DFT results

crystal & symmetry & method & remark & mixing energy relative to MgPd4Ag4 and MgNi4Ag4 in the I4/mmm structure [meV per atom] \\
\hline
MgNiPd3Ag4 intermetallic & Imm2 & r²SCAN & doubtful: the cells may be in different spin or electronic states, so their differences needn't come from the stated change & 17.2 \\